DFT results

1. bare Cu(111), reaction Hf(NMe2)4 → C8H23HfN4* + H* (by C-H scission; Hf(NMe2)4 = tetrakis(dimethylamido)hafnium) at a full inhibitor layer of benzenethiol (bound by PhSH → C6H5S* + ½ H2; 5.4 per nm²), less one molecule per cell,, 1.48 nm² cell: r²SCAN+rVV10 (remark: a surface atom is drawn up, over an unknown barrier; an unconfirmed saddle; the inhibitors move aside, over an unknown barrier) Bader charge on the reacting Cu atom in the transition state 0.41 e, Bader charge on the reacting C atom in the transition state 0.28 e, Bader charge on the reacting H atom in the transition state -0.09 e